According to rev-vdW-DF2, the reaction Ru(tmm)(CO)3* → Ru(CO)3* + tmm* on Ru(0001) precovered with 7.5 NH per nm² (1.59 nm² cell, tmm: trimethylenemethane) (remark: the barrier may be too high, as the path starts above the reactants' lowest state; DFT didn't follow the whole path) has a Ru-C separation at the saddle point for the dissociating bond of 2.16 Å, an imaginary frequency of the transition state (magnitude, rigid slab) of 135 cm^-1, a net Bader charge on the adsorbate in the activated complex of -1.45 e and a zero-point vibrational energy correction to the forward reaction barrier of -0.06 eV.